Computed values

Q: What does r2SCAN+rVV10 give for Y-doped wurtzite Al0.75Sc0.25N with Y on 16.7% of cation sites ((0001) film, equibiaxial strain +2%, one SQS realization, cell contents Al28Sc12Y8N48)?
A: The effective coordination number of N is 3.6 and the mean bond length of N is 1.988 Å.

Q: What does r2SCAN+rVV10 give for Al0.67Sc0.33N in the flat-layer P6_3/mmc-type hexagonal structure (planarity imposed), 8.33% of cation sites occupied by Ga (epitaxially strained to the (0001) plane of the wurtzite phase at +1% biaxial strain, single Al28Sc16Ga4N48 SQS)?
A: The effective coordination number of N is 3.8 and the mean bond length of N is 1.936 Å.

Q: What does r2SCAN+rVV10 give for Zn-Ta codoped zincblende GaN with 4.17% and 2.08% of the cations replaced, respectively (stress-free, Ga45Zn2TaN48 SQS supercell, one configuration)?
A: The effective coordination number of N is 4.0 and the mean bond length of N is 1.947 Å.

Task: estimate the r2SCAN+rVV10 result for zinc blende Al0.67Sc0.33N with Y on 12.5% of the cation sites (stress-free, one quasi-random Al26Sc16Y6N48 cell).
Answer: effective coordination number of N 3.7 and mean bond length of N 1.986 Å

Task: estimate the r2SCAN+rVV10 result for rock salt Al0.67Sc0.33N with Zn on 12.5% of the cation sites and compensating vacancies on 4.17% of the N sites (stress-free, one quasi-random Al26Sc16Zn6N46 cell).
Answer: effective coordination number of N 5.6 and mean bond length of N 2.095 Å

Task: estimate the r2SCAN+rVV10 result for rs-Al0.67Sc0.33N with 6.25% Ti and 2.08% charge-compensating vacancies on the cation sites (stress-free, Al28Sc16Ti3N48 SQS supercell, one configuration).
Answer: effective coordination number of N 5.6 and mean bond length of N 2.095 Å

Q: What does r2SCAN+rVV10 give for Ta/N co-doped Hf0.5Zr0.5O2 (antipolar o-phase, Pbca, 6.25% Ta on cation sites, 3.12% N on anion sites) (stress-free, Hf15Zr15Ta2O62N2 SQS supercell, one configuration)?
A: The effective coordination number of N is 3.8, the mean bond length of N is 2.111 Å, the effective coordination number of O is 3.4 and the mean bond length of O is 2.136 Å.

Task: estimate the r2SCAN+rVV10 result for Zn/Si co-substituted GaN in the layered hexagonal phase, kept flat, with cation-site fractions of 8.33% and 8.33%, respectively (stress-free, Ga40Zn4Si4N48 SQS supercell, one configuration).
Answer: effective coordination number of N 3.6 and mean bond length of N 1.928 Å